DFT results

formula & theory & result \\
\hline
GaSb structure under an imposed strain of +1.2% & VASP (HSE06, coarse mesh) & bimolecular radiative recombination coefficient B 1.92 10⁻¹⁰ cm³/s; log10 of the direct electron-electron-hole Auger recombination coefficient -28.74 cm⁶/s; log10(direct Auger coefficient C_p) -28.75 cm⁶/s; lowest X- or L-valley energy relative to the Γ conduction-band minimum 0.253 eV \\
GaInAs2 at +2% strain & golden rule on k·p from HSE with spin-orbit coupling, exact exchange interpolated by composition & bimolecular radiative recombination coefficient B 0.462 10⁻¹⁰ cm³/s \\
Ga3InAs3P at +2% strain & golden rule on k·p from HSE with spin-orbit coupling, exact exchange interpolated by composition & bimolecular radiative recombination coefficient B 1.25 10⁻¹⁰ cm³/s \\
GaInSb2 structure under an imposed strain of −0.8% & VASP (HSE06, coarse mesh) & bimolecular radiative recombination coefficient B 0.878 10⁻¹⁰ cm³/s; log10(direct Auger coefficient C_p) -26.13 cm⁶/s; lowest X- or L-valley energy relative to the Γ conduction-band minimum 0.293 eV \\